First-principles data

[DFT-PBEsol] AgPtCu10 [I4/mmm]: bulk modulus = 171 GPa
[MACE-MPA-0 (machine-learned potential)] ordered PbSn2S1.5Se1.5 [P-3m1]: bulk modulus = 49 GPa
[DFT-PBEsol] strontium zinc oxide [P3_121]: bulk modulus = 101 GPa
[DFT-PBEsol] ordered Ga0.2Al0.8N [I4/m]: bulk modulus = 257 GPa
[DFT-PBEsol] RbCrSe2 [R3m]: bulk modulus = 49 GPa
[PET-OMat-S (machine-learned potential)] WPd7 [I4/mmm]: bulk modulus = 178 GPa
[DFT (r2SCAN)] Co2MgSi [Immm]: bulk modulus = 187 GPa
[PET-MAD-S 1.6 (machine-learned potential)] SrMgAl3Si [P3m1]: bulk modulus = 46 GPa
[DFT (r2SCAN)] BaSrCa2Zn2N4 [Amm2]: bulk modulus = 71 GPa
[DFT-PBEsol] TiTaMn [I4mm]: bulk modulus = 195 GPa
[EAM (force field)] FeMo5Co [Amm2]: bulk modulus = 199 GPa
[DFT (LDA)] ferroelectric lithium tantalate [R3c]: bulk modulus = 140 GPa [expt.: bulk modulus 124.6 GPa (single crystal, 298 K, constant E, Reuss value from measured single-crystal elastic constants)]
[DFT-PBEsol] Hf8FeCoZn2 [I4/mmm]: bulk modulus = 131 GPa
[DFT-PBEsol] Ti8In [I4/mmm]: bulk modulus = 115 GPa
[DFT-PBEsol] MgHf2Ni2 [P4/mbm]: bulk modulus = 128 GPa
[DFT-PBEsol] TiNbCAs [P-3m1]: bulk modulus = 204 GPa
[DFT-PBEsol] Ca3PdCu [P2_1/m]: bulk modulus = 38 GPa
[DFT-PBEsol] K2AuCoO4 [Amm2]: bulk modulus = 36 GPa
[EAM (force field)] Ni3Pt5Pd6Al2 [C2]: bulk modulus = 217 GPa
[PET-OMAD-S (machine-learned potential)] Al6PAs5 [Cm]: bulk modulus = 70 GPa
[PET-OMAD-S (machine-learned potential)] SbIn3S6 [P2_1/m]: bulk modulus = 29 GPa
[PET-OMAD-S (machine-learned potential)] Ir2AuSi2 [I4/mmm]: bulk modulus = 204 GPa
[MACE-MPA-0 (machine-learned potential)] cubic calcium metagermanate perovskite: bulk modulus = 154 GPa [expt.: CaGeO3 (GdFeO3-type perovskite, Pnma): bulk modulus 194 GPa (isothermal, from high-pressure compression)]
[hybrid DFT (HSE06)] RuRhNiAl3 [P4mm]: bulk modulus = 202 GPa
[DFT-PBEsol] ZrNi3Zn2 [P-3m1]: bulk modulus = 162 GPa
[EAM (force field)] ordered W0.625Mo0.375 [R32]: bulk modulus = 279 GPa
[SevenNet-0 (machine-learned potential)] AcCN2F [P21/m]: bulk modulus = 67 GPa
[DFT-PBEsol] Y4Cu4O4SeS3 [I4mm]: bulk modulus = 99 GPa
[PET-MAD-S 1.6 (machine-learned potential)] NbPtPd4 [Cmmm]: bulk modulus = 180 GPa
[DFT (r2SCAN)] wulfenite (lead molybdate): bulk modulus = 76 GPa [expt.: bulk modulus 64 GPa (scheelite type, high-pressure unit-cell compression)]
[DFT-PBEsol] Sc3Hf2ZrIr6 [Cmmm]: bulk modulus = 189 GPa
[DFT-PBEsol] CuAg2TaSSe3 [Cm]: bulk modulus = 31 GPa